Simulation summary

RPBE gives Ni-site Co at the [1-10] symmetric tilt Σ3 (112) grain boundary in CsCl-type NiAl (one solute per 0.80 nm² of boundary area) (remark: not checked against measurements) a minimum segregation energy over all sites, relative to a substitutional site in bulk NiAl (negative if bound) of -0.02 eV.